Calculated properties

crystal  space group  system  functional  plasma energy of the free electrons [eV]
hexagonal SrZnIn  P6<sub>3</sub>/mmc  -  r²SCAN, from the optical spectrum  4.82
cubic ZrMoTc<sub>2</sub>  Fm-3m  -  r²SCAN, from the optical spectrum  4.10
orthorhombic LuSi<sub>2</sub>  Cmcm  -  r²SCAN, from the optical spectrum  5.53
Mg6PdAl2  P-62m  wavelength: 532, thickness: 10  PBE, from the optical spectrum  5.16
rhombohedral Nb<sub>2</sub>In<sub>7</sub>C  R-3m  -  r²SCAN, from the optical spectrum  5.24
orthorhombic MgNiIn<sub>2</sub>  Cmcm  -  r²SCAN, from the optical spectrum  5.51
hexagonal Li<sub>5</sub>Pt<sub>3</sub>B  P-62m  -  r²SCAN, from the optical spectrum  3.95
La4Zn3As8  P-42m  wavelength: 633, thickness: 10  r²SCAN+rVV10, from the optical spectrum  4.52
rock-salt InSb  Fm-3m  -  r²SCAN+rVV10, from the optical spectrum  7.80
Ta2CrB6  P6/mmm  wavelength: 633, thickness: 10  PBEsol, from the optical spectrum  5.79
tetragonal Mo<sub>3</sub>Si<sub>4</sub>  I4/mmm  -  r²SCAN, from the optical spectrum  2.43
Ti2CdC  P63/mmc  -  r²SCAN, from the optical spectrum  4.18
tetragonal SrBi<sub>6</sub>Te  P4/mmm  -  r²SCAN, from the optical spectrum  5.76
cubic MgMo<sub>2</sub>Pt  F-43m  -  r²SCAN, from the optical spectrum  2.39
tetragonal LiMg<sub>2</sub>Hg<sub>2</sub>  P4/mbm  -  r²SCAN, from the optical spectrum  6.51
orthorhombic Tl<sub>2</sub>Te<sub>2</sub>Br  Immm  -  r²SCAN+rVV10, from the optical spectrum  5.59